DFT results

* hexagonal Ti6GaAs (titanium gallium arsenide) in No. 187, (0001) biaxial strain, ε = -2%: RPBE average DOS within approximately ±0.2 eV of the Fermi level 0.890 states/eV per atom